DFT results

compound & space group & method & result \\
\hline
BiPdCl$_{6}$ & C2/m & r2SCAN+rVV10 shifted to the HSE06 gap & refractive index at 589 nm at 34° to the c axis 1.10; n (E ∥ b, λ = 589 nm) 0.95; index of refraction at 589 nm along a principal axis tilted 13° from a 2.32 \\
EuCo$_{2}$Si$_{2}$ & I4/mmm & r²SCAN & enthalpy of formation -0.6 eV/atom \\
CsZnCrTe$_{3}$ & P2$_{1}$/m & r2SCAN+rVV10 & average spin moment per Cr atom including induced moments 3 Bohr magnetons \\
LaSc$_{4}$Si$_{4}$ & P2$_{1}$2$_{1}$2$_{1}$ & r²SCAN & magnetic moment on the lanthanum atom 0.07 Bohr magnetons \\
RbNaAuAs & P21/m & r2SCAN+rVV10 & m*$_{h}$,b 0.52 m_e; valence-band hole effective mass at an angle of 18° to c 1.9 m_e; hole effective mass at 18° from the normal to the bc plane 2.5 m_e \\
Ca2Rh2Sn & C2/c & r²SCAN & distance between nearest rhodium atoms 2.54 Å; shortest Rh–Sn bond length 2.64 Å; shortest Ca–Rh bond length 3.02 Å \\
SrSc2In3 & P4/mmm & r²SCAN & mean atoms-in-molecules (AIM) charge on Sr 1.24 e; mean atoms-in-molecules (AIM) charge on Sc 1.36 e; mean atoms-in-molecules (AIM) charge on In -1.32 e \\
Ta$_{6}$NbGa & Pm$\bar{3}$ & r²SCAN & enthalpy of formation -0.1 eV/atom \\
Nb3W4Cr & P4/mmm & r²SCAN & elastic stiffness constant C$_{11}$ 420 GPa; elastic stiffness constant C$_{12}$ 171 GPa; elastic stiffness constant C$_{13}$ 170 GPa; elastic stiffness constant C$_{33}$ 423 GPa; elastic stiffness constant C$_{44}$ 76.7 GPa; elastic stiffness constant C$_{66}$ 77.4 GPa \\
Ag$_{3}$Au$_{6}$Ga & P2$_{1}$/m & r²SCAN & enthalpy of formation -0.1 eV/atom \\
PbZnCoF$_{6}$ & P$\bar{3}$1c & r2SCAN+U & density of states effective mass for electrons 3.4 m_e; N$_{C}$ (300 K) 1.6e+20 cm⁻³; energy difference from the first conduction band to the next with the same spin 0.00 eV; ΔE from CBM to opposite-spin CBM 0.21 eV; hole effective mass 4.5 m_e; density of states effective mass of holes 3.8 m_e \\
Cs3Rb2BaBr6 & C2/m & r2SCAN+rVV10 & volume per atom 43 Å³ per atom \\